Calculated properties

## Sn9Si7 (No. 8)
GGA-PBEsol results
cell volume per atom: 28 Å^3/atom